Crystal; Space group; Method; Result
Ti6GeN; R-3m, #166; DFT-r2SCAN; "unscreened Drude plasma frequency ħω_p 2.49 eV; lowest principal unscreened plasma frequency 2.17 eV; ħω of the lowest plasmon 17.17 eV; solar-weighted absorptance of an optically thick sample 44 %; visible transmittance T_vis at a film thickness of 10 nm 16 %; spectral width of the indefinite-permittivity range 0.00 eV"
HfTaSnC; P-3m1, #164; DFT-r2SCAN; "unscreened Drude plasma frequency ħω_p 4.94 eV; lowest principal unscreened plasma frequency 2.77 eV; ħω of the lowest plasmon 18.84 eV; solar-weighted absorptance of an optically thick sample 43 %; visible transmittance T_vis at a film thickness of 10 nm 29 %; spectral width of the indefinite-permittivity range 0.00 eV"
BaIr2Ga2; I4/mmm, #139; DFT-r2SCAN; "unscreened Drude plasma frequency ħω_p 2.66 eV; lowest principal unscreened plasma frequency 2.45 eV; ħω of the lowest plasmon 12.29 eV; solar-weighted absorptance of an optically thick sample 45 %; visible transmittance T_vis at a film thickness of 10 nm 25 %; spectral width of the indefinite-permittivity range 0.00 eV"
Ca2GaSn; P21/m, #11; DFT-r2SCAN; "unscreened Drude plasma frequency ħω_p 2.67 eV; lowest principal unscreened plasma frequency 1.50 eV; ħω of the lowest plasmon 12.40 eV; solar-weighted absorptance of an optically thick sample 55 %; visible transmittance T_vis at a film thickness of 10 nm 26 %; spectral width of the indefinite-permittivity range 0.31 eV"
Ni8B2As; C2/m, #12; DFT-r2SCAN; "unscreened Drude plasma frequency ħω_p 3.71 eV; lowest principal unscreened plasma frequency 2.91 eV; ħω of the lowest plasmon 18.64 eV; plasmonic quality factor −ε1/ε2 at 633 nm 0.32; solar-weighted absorptance of an optically thick sample 37 %; visible transmittance T_vis at a film thickness of 10 nm 24 %"
NbPd6Au5; Cmmm, #65; DFT-r2SCAN; "unscreened Drude plasma frequency ħω_p 3.93 eV; lowest principal unscreened plasma frequency 3.60 eV; ħω of the lowest plasmon 23.50 eV; plasmonic quality factor −ε1/ε2 at 633 nm 0.30; solar-weighted absorptance of an optically thick sample 35 %; visible transmittance T_vis at a film thickness of 10 nm 15 %"
AlB2-type CaSi2; P6/mmm; DFT-r2SCAN; "unscreened Drude plasma frequency ħω_p 6.22 eV; lowest principal unscreened plasma frequency 3.69 eV; ħω of the lowest plasmon 2.62 eV; extent of the optically clear region above the plasmon energy 0.00 eV; plasmonic quality factor −ε1/ε2 at 633 nm 2.1; solar-weighted absorptance of an optically thick sample 34 %"
Ag2ZnInS4; I-4, #82; DFT-r2SCAN; "unscreened Drude plasma frequency ħω_p 2.20 eV; ħω of the lowest plasmon 1.39 eV; extent of the optically clear region above the plasmon energy 0.00 eV; solar-weighted absorptance of an optically thick sample 76 %; visible transmittance T_vis at a film thickness of 10 nm 90 %; spectral width of the indefinite-permittivity range 0.00 eV"
La3Rh2Pd2Ge4; Immm, #71; DFT-r2SCAN; "unscreened Drude plasma frequency ħω_p 2.77 eV; lowest principal unscreened plasma frequency 2.38 eV; ħω of the lowest plasmon 12.95 eV; solar-weighted absorptance of an optically thick sample 49 %; visible transmittance T_vis at a film thickness of 10 nm 35 %; spectral width of the indefinite-permittivity range 0.00 eV"
Ag2In8Ga3; Cmmm; DFT-r2SCAN; "unscreened Drude plasma frequency ħω_p 6.07 eV; lowest principal unscreened plasma frequency 5.80 eV; ħω of the lowest plasmon 11.19 eV; plasmonic quality factor −ε1/ε2 at 633 nm 1.6; solar-weighted absorptance of an optically thick sample 15 %; visible transmittance T_vis at a film thickness of 10 nm 14 %"
TiNb2Pd8; C2/m, #12; DFT-r2SCAN; "unscreened Drude plasma frequency ħω_p 2.75 eV; lowest principal unscreened plasma frequency 2.33 eV; ħω of the lowest plasmon 9.68 eV; solar-weighted absorptance of an optically thick sample 41 %; visible transmittance T_vis at a film thickness of 10 nm 15 %; spectral width of the indefinite-permittivity range 0.00 eV"
Ti2Al3; P4/m; DFT-r2SCAN; "unscreened Drude plasma frequency ħω_p 3.30 eV; lowest principal unscreened plasma frequency 3.06 eV; ħω of the lowest plasmon 16.79 eV; solar-weighted absorptance of an optically thick sample 43 %; visible transmittance T_vis at a film thickness of 10 nm 24 %; spectral width of the indefinite-permittivity range 0.00 eV"